{"compound": "CuInSi2O6", "space_group": "R3, no. 146", "system": "(0001) biaxial strain, ε = -0.5%", "method": "GW (G₀W₀@r²SCAN)", "computed band-gap energy [eV]": 2.15}
{"compound": "TiMo2Pt2Al4", "space_group": "C222, no. 21", "system": "4 GPa", "method": "HSE06", "computed band-gap energy [eV]": 0.00}
{"compound": "Cs2HI", "space_group": "P4/mbm, no. 127", "method": "HSE06@PBE", "computed band-gap energy [eV]": 3.83}
{"compound": "calcium hexafluorotitanate", "space_group": "Fm-3m, no. 225", "system": "biaxially strained by +2% in the (001) plane, cell otherwise fixed", "method": "LDA", "computed band-gap energy [eV]": 4.74}
{"compound": "Ba2InGaO5", "space_group": "Cm, no. 8", "system": "(001) biaxial strain, ε = +0.5%", "method": "HSE06", "computed band-gap energy [eV]": 3.45}
{"compound": "Hf3IrPdIn3", "space_group": "P-6", "system": "-1% biaxial strain in the (11-20) plane", "method": "BEEF-vdW", "computed band-gap energy [eV]": 0.00}
{"compound": "LiCu2AgZrSe4", "space_group": "P-42m", "method": "r2SCAN", "computed band-gap energy [eV]": 1.77}
{"compound": "TaMo3S7Se", "space_group": "P3m1, no. 156", "method": "SOGGA", "computed band-gap energy [eV]": 0.00}
{"compound": "BaScGeF", "space_group": "P4/nmm, no. 129", "system": "keeping the BaScSiF lattice", "method": "HSE06", "computed band-gap energy [eV]": 1.39}
{"compound": "Bi2Si3O9", "space_group": "P63/m", "system": "at 6 GPa", "method": "evGW0@PBEsol", "computed band-gap energy [eV]": 5.55}
{"compound": "FePtSe4", "space_group": "P2_1/c, no. 14", "method": "TASK", "remark": "doubtful", "computed band-gap energy [eV]": 0.00}
{"compound": "CuIn2AlO5", "space_group": "P3m1, no. 156", "method": "HSE06", "computed band-gap energy [eV]": 0.00}
{"compound": "AuOF", "space_group": "C2/m, no. 12", "method": "HSE06", "computed band-gap energy [eV]": 0.00}
{"compound": "Pd2AuCuSn4", "space_group": "P312", "method": "rev-vdW-DF2", "computed band-gap energy [eV]": 0.00}
{"compound": "Mn2Ir", "space_group": "Fd-3m, no. 227", "method": "r2SCAN", "computed band-gap energy [eV]": 0.00}
{"compound": "B5P2AsSb2", "space_group": "P1, no. 1", "system": "P1 configuration, 56% heteroatomic pairs", "method": "DD-RSH-CAM", "computed band-gap energy [eV]": 1.54}
{"compound": "As2S7", "space_group": "P-1, no. 2", "system": "keeping the P2S7 lattice", "method": "HSE06+D3(BJ)", "computed band-gap energy [eV]": 2.03}
{"compound": "CdGa4P4S", "space_group": "R3m", "system": "+1.5% biaxial strain in the (10-10) plane", "method": "HSE06", "computed band-gap energy [eV]": 2.14}
{"compound": "MgMnF6", "space_group": "P312", "method": "SCAN", "computed band-gap energy [eV]": 3.64}
{"compound": "Sr2CrSbO6", "space_group": "C2/m, no. 12", "system": "parallel spins", "method": "HSE06", "computed band-gap energy [eV]": 2.99}
{"compound": "BaAu2SiS3Se", "space_group": "C2, no. 5", "system": "C2 configuration, 50% heteroatomic pairs", "method": "PBE0", "computed band-gap energy [eV]": 2.40}
{"compound": "BeCu2SnTe4", "space_group": "I-4, no. 82", "method": "HLE16", "computed band-gap energy [eV]": 0.45}
{"compound": "Hf2Sn3S6Se4", "space_group": "P3m1, no. 156", "system": "3 GPa", "method": "r²SCANh", "remark": "doubtful: the step to a band edge, which was taken from another method's bands, may not hold here", "computed band-gap energy [eV]": 1.38}
{"compound": "K2PbCd2Te4", "space_group": "C2/m, no. 12", "method": "MS2", "computed band-gap energy [eV]": 1.32}
{"compound": "In3Ga4AlAs8", "space_group": "Pm, no. 6", "system": "(010) biaxial strain, ε = +1%", "method": "evGW0@r²SCAN", "computed band-gap energy [eV]": 0.64}
{"compound": "SrVSbO6", "space_group": "P-1, no. 2", "system": "P-1 configuration, 67% heteroatomic pairs", "method": "HSE06", "computed band-gap energy [eV]": 3.28}
{"compound": "rock-salt TaC", "space_group": "Fm-3m", "method": "r²SCAN+rVV10", "computed band-gap energy [eV]": 0.00}
{"compound": "Li3In", "space_group": "I4/mmm", "method": "rev-vdW-DF2", "computed band-gap energy [eV]": 0.00}
{"compound": "Hf4NbCN4", "space_group": "R3m, no. 160", "method": "PBEsol", "computed band-gap energy [eV]": 0.00}
{"compound": "MgHgZn2Te4", "space_group": "Amm2", "system": "-2% biaxial strain in the (010) plane", "method": "MN12-SX", "computed band-gap energy [eV]": 1.38}
{"compound": "Ca2ReO4", "space_group": "I4/mmm, no. 139", "system": "keeping the Ca2MnO4 lattice", "method": "LDA", "computed band-gap energy [eV]": 0.00}
{"compound": "Ti2Co4GaAl", "space_group": "P4/mmm, no. 123", "method": "OFR2", "computed band-gap energy [eV]": 0.00}